monoclinic HfO2 (P21/c), Sn on Hf's site next to interstitial O, charge +2, atom: Hf with 8 O at 2.04 to 2.26 Å, 2.3 Å from the defect by HSE06 ΔSCF on r²SCAN geometries (remark: such values missed their lab check, which had only other elements; the frozen core may make Hf's shifts 10 to 20% too large) => change in hafnium 4f binding energy from its perfect-crystal value 0.79 eV
amorphous HfO2 on amorphous SiO2, Hf atom (bonded to 6 O at 2.00 to 2.32 Å; 0.0 Å from the defect's centre; 2.0 Å into the amorphous HfO2 from the interface) at a regular Hf atom (as a self-trapping site) (charge -2; 2.0 Å into the amorphous HfO2 from the interface) in a stack by PBEsol ΔSCF on HSE06 geometries (remark: atoms' shifts narrowly missed their lab check; one small model of the interface; includes a wider rearrangement of the stack; the frozen core made Hf's shifts 21% too large in test molecules) => Hf 4f core-electron binding energy shift (ΔCEBE), zeroed at the interior average of the amorphous HfO2 film without the defect -1.55 eV, initial-state (IS) core-level shift ΔEIS of Hf 4f, with the mean binding energy inside the defect-free amorphous HfO2 taken as zero -0.96 eV, final-state term in ΔEB(Hf 4f), taking the interior mean of the defect-free amorphous HfO2 as zero -0.59 eV